Simulation summary

At the r2SCAN level, the (101) face of intermetallic NiAuSn (space group Pnma) (non-spin-polarized) shows a surface energy of 1.12 J/m².
According to r2SCAN, the (001) surface of AlSiP3 (space group Pnma) has a surface energy of 0.75 J/m².
At the r2SCAN level, the (20-21) face of V2CP MAX phase shows a surface energy of 2.02 J/m².
At the r2SCAN+rVV10 level, the (110) surface of ZrRhSb (space group F-43m) shows a surface energy of 1.94 J/m².
According to r2SCAN, the (331) face of iridium has a surface energy of 2.99 J/m².
According to r2SCAN, the (001) surface of CaNi2As2 (space group I4/mmm) (no spin) has a surface energy of 0.88 J/m².
According to r2SCAN, the (111) face of intermetallic MnFeAl12 (space group Amm2) has a surface energy of 1.22 J/m².
At the r2SCAN+rVV10 level, the (22-1) face of magnesium beryllium selenide MgBe2Se3 (space group Cc) shows a surface energy of 0.80 J/m².
According to r2SCAN, the (001) face of barium tantalum oxide Ba3Ta5O15 (space group P4/mbm) has a surface energy of 1.19 J/m².
At the r2SCAN level, the (100) face of scandium nickel silicide ScNi4Si (space group Cmmm) (non-spin-polarized) shows a surface energy of 2.14 J/m².
At the r2SCAN+rVV10 level, the (023) surface of AgTe5 (space group Cmcm) shows a surface energy of 0.36 J/m².
According to r2SCAN, the (130) face of Ti4SiC2 (space group Cmcm) has a surface energy of 1.96 J/m².
According to r2SCAN, the (113) face of intermetallic Li2PtIn8 (space group P4/mmm) has a surface energy of 0.53 J/m².
At the r2SCAN level, the (01-15) surface of Y4Mg3Tl (space group R-3m) shows a surface energy of 1.11 J/m².
According to r2SCAN+rVV10, the (101) face of ordered GaSb0.5P0.5 (space group I-42d) has a surface energy of 1.02 J/m².
At the r2SCAN level, the (0001) face of LaCrTeO6 (space group P-31c) shows a surface energy of 1.39 J/m².
At the r2SCAN level, the (10-13) face of hexagonal dinickel silicide (non-spin-polarized) shows a surface energy of 1.99 J/m².
According to r2SCAN+rVV10, the (120) surface of orthorhombic BeSiN2 (space group Pna21) has a surface energy of 2.76 J/m².
According to r2SCAN+rVV10, the (10-13) surface of InSiTe3 (space group P-31m) has a surface energy of 0.24 J/m².
According to r2SCAN, the (001) face of strontium yttrium tantalate (space group I4/m) has a surface energy of 1.24 J/m².
According to r2SCAN+rVV10, the (010) face of Ca2GaSbS5 (space group Pnma) (remark: perhaps lowered by a distortion) has a surface energy of 0.39 J/m².